Computed values

compound	symmetry	functional	incompressibility [GPa]
MgK2Cl2I2	I4/mmm	SevenNet-0 (machine-learned potential)	18
MoSi2-type PdZr2	I4/mmm	DFT-PBEsol	135
Nb4B2SnTe	P-6m2	hybrid DFT (HSE06)	165
MgBi2	I4122	DFT-PBEsol	30
AlPtHfLi	F-43m	PET-OMAD-S (machine-learned potential)	142
ordered Sn0.2Ge0.1Si0.7	R3m	PET-OMAD-S (machine-learned potential)	71
InSi5	P4/mmm	PET-OMAD-S (machine-learned potential)	72
HfSi2GeO8	Cmmm	DFT-PBEsol	256